| Formula | Space group | Case | Method | Remark | Result |
|---|---|---|---|---|---|
| a-Al2O3 with 7.2 F/nm² | - | aniline adsorbed, in-plane cell area 1.11 nm² | transition-state theory on optB88-vdW//r2SCAN+rVV10 | not checked against measurements; includes a rearrangement of the surface; one patch of a glass that a learned potential made; the slab has a lower form | Arrhenius activation energy E_a,des for desorption of the intact molecule, T = 250 °C 1.95 eV; base-10 logarithm of the rate constant for desorption of the intact molecule in s⁻¹ at 150 °C -5.1; base-10 logarithm of the rate constant for desorption of the intact molecule in s⁻¹ at 250 °C -0.6; base-10 logarithm of the rate constant for desorption of the intact molecule in s⁻¹ at 350 °C 2.4; base-10 logarithm of the rate constant for desorption of the intact molecule in s⁻¹ at 450 °C 4.6 |
| heavily doped SiGe (F-43m) with 1.56% substitution of Ge by Sb ([Sb] = 3.7×10²⁰ cm⁻³) | - | ordered alloy, neutral dopants in a periodic supercell, undoped r2SCAN lattice parameters, without SOC | HSE06 on r2SCAN geometries | this method missed its lab check | calculated change in E_g on adding as many electrons to the undoped host in jellium -0.015 eV; optical mass m_opt with the donors replaced by host atoms and jellium at the same free-electron count 0.324 m_e; unscreened plasma frequency of the undoped host with the same number of electrons in a jellium background 1.25 eV |
| an isolated pair of neutral Rb and Tc atoms | - | lowest electronic state found, relative to the separate atoms | scalar-relativistic Hartree-Fock | not checked against measurements | energy relative to the separated atoms at R = 2.4 Å 2.479 eV; energy relative to the separated atoms at R = 2.6 Å 1.726 eV; energy relative to the separated atoms at R = 2.8 Å 1.260 eV |
| rhombohedral YOF | R-3m | Y-site B (B_Y) | HSE | this charge state isn't settled | distance between B and its nearest neighbor O in the 0 charge state 1.51 Å; magnitude of the B displacement from its lattice site for defect charge 0 1.00 Å; distance between B and its nearest neighbor O in the -1 charge state 1.38 Å; magnitude of the B displacement from its lattice site for defect charge -1 1.21 Å |
| the reaction CH3CH(CH3)CH3* → CH3CH(CH2)CH3* + H* on Al-terminated RuAl(100) | - | - | harmonic transition-state theory on rev-vdW-DF2 | this method missed its lab check on barriers | log10 of the forward rate coefficient in s⁻¹ at 200 °C -2.2; log10 of the forward rate coefficient in s⁻¹ at 300 °C 0.2; log10 of the forward rate coefficient in s⁻¹ at 400 °C 1.9; lg(k_rev/s⁻¹) at 300 °C, site-normalised, unit coverages 1.0; log10 of the fraction of gas-phase collisions with the surface that lead to reaction at 300 °C -11.9 |
| dissociative electron attachment to gas-phase BF(OH) yielding F⁻ and B(OH) | - | - | CCSD(T)//ωB97X-D3(BJ) | not checked against measurements | thermochemical threshold E_th(0 K) 1.63 eV |
| Mo segregated at the Σ5 (210)[001] symmetric tilt grain boundary in fcc Cu | - | solute coverage of one atom per 0.86 nm² | r²SCAN | only its sign was checked against measurements | ΔW_sep per solute atom (Rice-Wang), solute at the most stable site of either fracture surface, negative for embrittlement -0.04 eV; work of separation with solute minus that without, per area (solute at the most stable site of either fracture surface) -0.01 J m⁻² |
| pristine Ru(0001) | - | TaCl5 adsorbed, 1.01 nm² supercell, gas pressure 10 Pa | transition-state theory on optB88-vdW//r2SCAN+rVV10 | not checked against measurements | log10 of the equilibrium fractional coverage of the molecular (non-dissociated) precursor state at 250 °C, ignoring its reactions 0.0 |
| amorphous InGaZnO_x (In/Ga/Zn molar ratio 3/1/2) | - | O atom (bonded to 2 Ga and 2 Zn; 3.48 Å from the defect) at interstitial H (charge -1; as a hydroxyl; nearest metals Zn at 2.5 Å, Ga at 2.9 Å, In at 2.9 Å, Ga at 2.9 Å and In at 3.0 Å) | LAK on r2SCAN geometries | such values missed their lab check; a learned potential made the glass; it may ionize in a larger cell; metals trap two of the electrons, and in HSE06 such forms are almost never as stable as charge +1; the sign means little, as η is near 1 | electric quadrupole coupling constant C_Q of the O-17 nucleus -2.69 MHz |
| otherwise uncovered silicon (001) surface with 2×1 periodicity | - | reaction CH3* + H* → CH4(g) (recombinative desorption) at neighbouring atoms of two dimers in one row (Si-CH3 and Si-H), in-plane supercell area 2.36 nm² | HSE06-D3(BJ)//r2SCAN+rVV10 | not checked against measurements | overall reaction energy, products separated 1.67 eV; reaction energy ΔE before by-product desorption, products adsorbed 1.44 eV; energy required to desorb the gaseous product 0.23 eV |
| gas-phase ion-pair formation e⁻ + SiMe(NMe2)2 → Si(NMe2)2⁺ + CH3⁻ + e⁻ | - | - | B2GP-PLYP-D3(BJ)//ωB97X-D3(BJ) | not checked against measurements | thermochemical threshold E_th(0 K) 9.13 eV |
| otherwise H-passivated 4H-SiC (000-1) surface | - | reaction H(g) + SiH3* → SiH2* + H2(g) (abstraction by a radical) at a surface C atom, H* on a neighboring C, 0.98 nm² periodic cell | RPBE//r2SCAN+rVV10 | not checked against measurements | pre-reaction adsorption energy (negative = energetically favorable) 0.07 eV; reaction energy with reactants and products at infinite separation -0.80 eV; E(adsorbed products before desorption) − E(separated reactants) -0.79 eV; ΔE_des (gaseous product) -0.01 eV |
| dissociation of adsorbed CH2CHCH into adsorbed CHCHCH and H on Mo(110) | - | - | optB88-vdW//rev-vdW-DF2 | not checked against measurements | ΔE_r (each adsorbed species calculated separately) -0.37 eV |
| an isolated pair of neutral Y and Sn atoms | - | lowest electronic state found, relative to the separate atoms | scalar-relativistic CCSD(T) | not checked against measurements | energy relative to the separated atoms at R = 0.9 Å 363.6 eV; energy relative to the separated atoms at R = 1 Å 234.4 eV; energy relative to the separated atoms at R = 1.1 Å 156.3 eV; energy relative to the separated atoms at R = 1.2 Å 106.3 eV; energy relative to the separated atoms at R = 1.3 Å 72.97 eV; energy relative to the separated atoms at R = 1.4 Å 50.13 eV |
| As_Ir in IrAl(110) (Al/Ir-terminated, site depth 2.3 Å) | - | - | RPBE on rescaled rev-vdW-DF2 geometries | the same calculation in rev-vdW-DF2 missed its lab check on pure metals | ΔE for host + AsH3(g) → host with As in place of one Ir + 3/2 H2(g) + Ir(s) 2.37 eV; segregation energy relative to the equivalent site 4.4 Å below the surface (negative if this site is favored) -0.76 eV |
| pair of neutral Al and Ca atoms in vacuum | - | energies in the center-of-mass system, collision at zero impact parameter, lowest state found | scalar-relativistic r2SCAN | not checked against measurements | distance of closest approach r_0 at E = 1 eV 2.117 Å; distance of closest approach r_0 at E = 3 eV 1.903 Å; distance of closest approach r_0 at E = 10 eV 1.548 Å; distance of closest approach r_0 at E = 30 eV 1.243 Å; distance of closest approach r_0 at E = 100 eV 0.937 Å; distance of closest approach r_0 at E = 300 eV 0.646 Å |